DFT results

DFT (PBEsol) predicts that Al₂InN₆Y₃ (space group P31m, no. 157) has a lattice parameter along the a axis of 6.138 Å and a unit-cell parameter c of 5.439 Å.
DFT (PBE) gives Mo substituting for Ta (site 3 of 3) in Ta5NbC6 (space group Pmmm) (20% Mo) a lattice parameter along the a axis of 3.158 Å, a lattice parameter b of 4.460 Å, a unit-cell parameter c of 9.467 Å, a mean dopant-site bond length (CN = 6) of 2.234 Å and an atomic volume change ΔΩ/Ω0 of -1.117 %.
DFT (PBE) predicts that Cd substituting for Au (Cd_Au) in AuLiSn (space group P6₃/mmc, no. 194) (8.33% Cd) has a lattice parameter along the a axis of 4.759 Å, a unit-cell parameter c of 6.153 Å, a mean dopant-site bond length (CN = 11) of 3.105 Å and an atomic volume change ΔΩ/Ω0 of 0.831 %.
DFT (PBE) gives O substituting for C (site 2 of 3) in Ta4WC5 (space group R-3m) (1 in 20) a lattice parameter along the a axis of 3.156 Å, a unit-cell parameter c of 38.62 Å, a mean dopant-site bond length (CN = 6) of 2.356 Å and an atomic volume change ΔΩ/Ω0 of 0.233 %.